Calculated properties

Ir (Fm3̄m, cubic), in uniaxial strain normal to (100), lateral lattice held by DFT-r2SCAN -> length of the most stretched Ir–Ir bond at 0% tensile strain 2.718 Å, length of the most stretched Ir–Ir bond at 1.2% tensile strain 2.734 Å, length of the most stretched Ir–Ir bond at 3% tensile strain 2.759 Å, length of the most stretched Ir–Ir bond at 6% tensile strain 2.800 Å, length of the most stretched Ir–Ir bond at 9% tensile strain 2.843 Å